First-principles data

r²SCAN+rVV10 run on RbLaSiTe4 in P21/m finished: first-neighbor distance r(Si–Te) = 2.49 Å, first-neighbor distance r(La–Te) = 3.25 Å, first-neighbor distance r(Rb–Te) = 3.64 Å
r²SCAN run on Y8Si3PS4 in R-3m finished: average Bader volume of Y = 15.6 Å3, average Bader volume of Si = 32.8 Å3, average Bader volume of P = 30.9 Å3, average Bader volume of S = 29.0 Å3
r²SCAN+U run on iron metagermanate clinopyroxene finished: elastic stiffness C46 = 8.9 GPa
r²SCAN run on PbGaNpO5 in C2/c finished: site-projected magnetic moment of Np = 1.78 μ_B
r²SCAN run on BaPd in Pnma finished: Ba-site Vzz = -7.91 ×10²¹ V/m², Ba quadrupolar asymmetry parameter ηQ = 0.45, Ba quadrupolar coupling magnitude = 45.2 MHz, highest ν_NQR(Ba) = 23.3 MHz, Pd-site Vzz = 7.19 ×10²¹ V/m², Pd quadrupolar asymmetry parameter ηQ = 0.47
r²SCAN run on Ce8C4O3 in C2/m finished: volume per atom = 18 Å³ per atom
r²SCAN run on Ti4AuInN2 in P-6m2 finished: real part of the relative permittivity at 633 nm = 0.41, imaginary part of the dielectric function at 633 nm = 20
r²SCAN run on Y2ScPdO in P4/mmm finished: maximum ρλ over the transport axes = 23.8 ×10⁻¹⁶ Ω m²
r²SCAN+rVV10 run on Cs2HgH2Br6 in C2/m finished: volume per atom = 31 Å³ per atom
r²SCAN+U run on Ca3Ni2V3O12 in I-42d finished: average Bader volume of Ca = 11.4 Å3, average Bader volume of Ni = 8.8 Å3, average Bader volume of V = 7.7 Å3, average Bader volume of O = 13.5 Å3
r²SCAN+rVV10 run on C10H12CdO8 in C2/c finished: energy spacing of the two uppermost valence bands = 0.00 eV
r²SCAN run on Y6Fe2Au in Immm finished: DOS at the Fermi level = 0.85 per eV per atom
r²SCAN run on Pd3Pt in Cmmm finished: DOS(EF) (with SOC) = 1.65 per eV per atom
r²SCAN+U run on CsUF5 in Imma finished: occupation n_2p per F atom = 5.5, occupied F 2p band center relative to the valence band maximum = -4.91 eV
r²SCAN+rVV10 run on RbYNb6Cl18 in R3 finished: first-neighbor distance r(Nb–Cl) = 2.45 Å, first-neighbor distance r(Y–Cl) = 2.62 Å, first-neighbor distance r(Rb–Cl) = 3.46 Å
r²SCAN run on barium hexafluoroiridate(IV) in R-3 finished: Ba-site Vzz = -4.75 ×10²¹ V/m², Ba quadrupolar asymmetry parameter ηQ = 0.51, Ba quadrupolar coupling magnitude = 27.1 MHz, highest ν_NQR(Ba) = 14.1 MHz, F-site Vzz = 17.4 ×10²¹ V/m², F quadrupolar asymmetry parameter ηQ = 0.20